Calculated properties

Formula	Functional	Shortest interatomic distance across the interface [Å]	Interface dipole [eV]
I41/amd MoB(001) on P212121 BaSiO3(001)	r2SCAN+rVV10	1.46	2.64